Calculated properties

compound  symmetry  functional  result
K₂SrHgCl₆  R3, #146  r²SCAN+rVV10  DOS effective mass m_d* of the conduction band 0.78 m0; effective conduction band density of states (300 K) 1.7e+19 per cm³; splitting between the lowest and second-lowest conduction bands 2.69 eV; valence-band hole effective mass 3.2 m0; valence-band density-of-states effective mass 7.5 m0; N_V (300 K) 5.2e+20 per cm³
Cs2LiPuF6  Fm-3m  DFT-r2SCAN  DOS effective mass m_d* of the conduction band 28 m0; effective conduction band density of states (300 K) 3.7e+21 per cm³; E(next same-spin CB) − E(lowest CB) 0.00 eV; E_CBM(opposite spin) − E_CBM 1.68 eV; valence-band density-of-states effective mass 33 m0; N_V (300 K) 4.8e+21 per cm³
Cs₂P₂S₆  Immm, #71  r²SCAN+rVV10  DOS effective mass m_d* of the conduction band 2.8 m0; effective conduction band density of states (300 K) 1.2e+20 per cm³; splitting between the lowest and second-lowest conduction bands 0.65 eV; valence-band hole effective mass 1.7 m0; valence-band density-of-states effective mass 3.8 m0; N_V (300 K) 1.9e+20 per cm³
K3Tb2DyO6  C2/m  DFT-r2SCAN  DOS effective mass m_d* of the conduction band 1.5 m0; effective conduction band density of states (300 K) 4.6e+19 per cm³; splitting between the lowest and second-lowest conduction bands 0.74 eV; valence-band hole effective mass 2.2 m0; valence-band density-of-states effective mass 4.2 m0; N_V (300 K) 2.1e+20 per cm³
BaZn(CO₃)₂  R3̄, #148  DFT-r2SCAN  DOS effective mass m_d* of the conduction band 0.84 m0; effective conduction band density of states (300 K) 1.9e+19 per cm³; splitting between the lowest and second-lowest conduction bands 0.71 eV; valence-band hole effective mass 9.2 m0; valence-band density-of-states effective mass 21 m0; N_V (300 K) 2.5e+21 per cm³
C₁₃H₁₂Cl₂N₂OZn  P1̄, #2  r²SCAN+rVV10  DOS effective mass m_d* of the conduction band 8.3 m0; effective conduction band density of states (300 K) 6e+20 per cm³; splitting between the lowest and second-lowest conduction bands 0.07 eV; valence-band hole effective mass 7.2 m0; valence-band density-of-states effective mass 7.9 m0; N_V (300 K) 5.6e+20 per cm³
Cs3Np2OCl10  I4/mmm  r²SCAN+rVV10  DOS effective mass m_d* of the conduction band 14 m0; effective conduction band density of states (300 K) 1.3e+21 per cm³; E(next same-spin CB) − E(lowest CB) 0.95 eV; valence-band density-of-states effective mass 15 m0; N_V (300 K) 1.5e+21 per cm³; spacing between the uppermost valence band and the next one of like spin 0.09 eV
TlPbAsF₆  P3, #143  r²SCAN+rVV10  DOS effective mass m_d* of the conduction band 5.1 m0; effective conduction band density of states (300 K) 2.8e+20 per cm³; splitting between the lowest and second-lowest conduction bands 1.50 eV; valence-band hole effective mass 4.8 m0; valence-band density-of-states effective mass 5.7 m0; N_V (300 K) 3.4e+20 per cm³